Computed values

According to TASK, the (110) surface of B2PAs [I-42d] (6.6 Å film) has an ionization potential of 5.57 eV. According to MS-PBEl, the (100) surface of Al5AsSb4 [Imm2] (4.3 Å film) has an ionization potential of 5.38 eV. At the HSE06 level, the (11-20) facet of ordered In0.8Al0.2As0.6Sb0.4 [R3m] (8.7 Å thick film) shows an ionization potential of 5.19 eV. According to PBEsol+D3, a film, in (110) orientation, of GeMgO3 (thickness of about 8 Å, with substitution of the outermost O by S) has an ionization potential of 5.92 eV. At the rVV10 level, a sheet of GeTe [R-3m] (1 layer) shows an ionization potential of 4.76 eV. At the r2SCAN+D4+SOC level, the (110) facet of BaOSZn [Pca2_1] (10.2 Å thick film) shows an ionization potential of 4.37 eV. According to optPBE-vdW, an isolated sheet of ordered Hf0.8Zr0.2S1.6Te0.4 has an ionization potential of 5.26 eV. At the HSE06 level, the (110) facet of CaO6Ra2W [Fm-3m] (9.0 Å thick film) shows an ionization potential of 6.04 eV. According to r2SCAN, the (11-20) facet of La2LuO6Sc [P-6m2] (3.8 Å thick film) has an ionization potential of 5.16 eV. According to r2SCAN, an isolated sheet of S4Se2Sn3 has an ionization potential of 6.51 eV. At the LDA level, the (010) facet of ordered Mg0.5Cd0.5S0.5Se0.5 [Pm] (6.2 Å thick film) shows an ionization potential of 6.05 eV. At the MS1 level, a sheet of ScSb5Se3Te6 [Cm] (1 layer) (remark: doubtful) shows an ionization potential of 5.12 eV. According to N12, the (010) facet of BaS3Sn [Pnma] (7.9 Å thick film) has an ionization potential of 5.26 eV. At the PBEsol level, the (110) facet of antifluorite Ca2Sn (10.6 Å thick film) shows an ionization potential of 3.52 eV. At the LDA level, an isolated sheet of ReS6TaW [Cm] (3-layer) (remark: doubtful) shows an ionization potential of 5.35 eV. At the HSE06 level, the (100) facet of CaFHO [Pmn2_1] (10.6 Å thick film) shows an ionization potential of 6.95 eV.